DFT results

At the r²SCAN level, Bi₂HgPuO₈ (space group #65) shows a cell volume per atom of 15.2 Å3/atom.
According to r²SCAN, Sb₆O₇(SO₄)₂ (space group #37) has a bulk modulus of 41 GPa.
According to r²SCAN, Y₂Pt₄AuGe₃ (space group #115) has a wavelength of the reflectance dip of 480 nm and a dip reflectivity R_dip of 39 %.
According to r²SCAN, Au₄BiSb (space group #38) has an imaginary part of the interband dielectric function at 0.5 eV of 59, an imaginary part of the interband dielectric function at 0.75 eV of 56, an imaginary part of the interband dielectric function at 1 eV of 46, an imaginary part of the interband dielectric function at 1.25 eV of 36, an imaginary part of the interband dielectric function at 1.5 eV of 27 and an imaginary part of the interband dielectric function at 2 eV of 22.
At the r2SCAN+rVV10 level, CaSb2Te4 (space group R-3m) shows an energy above the convex hull of 39 meV/atom, an atomization energy per atom of 3.15 eV per atom, a density ρ of 5.72 g/cm³ and a ΔHf (incl. SOC) of -0.593 eV per atom.
At the r²SCAN level, Rb6SnF12 (space group R-3) shows a calculated energy band gap of 0.00 eV.
At the r²SCAN level, PbIr₂O₆ (space group #162) shows a Drude plasma energy ħΩ_p of 2.03 eV, a root-mean-square Fermi velocity of 2.49 ×10⁵ m/s, a ρλ of 33.1 ×10⁻¹⁶ Ω m², an ωp,min of 1.85 eV, a plasma frequency along the direction where it is highest of 2.11 eV and a ρλ product along the best axis of 29.7 ×10⁻¹⁶ Ω m².
At the r²SCAN level, FeNi₄ (space group #71) shows an E_f of -0.05 eV per atom.